Computed values

Compound & Symmetry & System & Method & Result \\
\hline
trigonal In3GaSe3S & P3m1, trigonal & (0001) biaxial strain, ε = +1.6% & PBE+D3(BJ) & unit-cell parameter a 3.989 angstrom; lattice parameter c 16.11 angstrom; ρ 5.108 g/cm³; mean nearest-neighbor separation 2.602 angstrom; shortest S–X distance (X in the first shell) 2.560 angstrom; largest S–ligand distance in the first coordination shell 2.560 angstrom \\
monoclinic LaYNb2O8 & C2, monoclinic & -0.5% axial strain in the [010] direction & PBE & unit-cell parameter a 7.343 angstrom; cell length b 11.34 angstrom; lattice parameter c 5.232 angstrom; ρ 5.587 g/cm³; mean nearest-neighbor separation 1.970 angstrom; shortest La–X distance (X in the first shell) 2.463 angstrom \\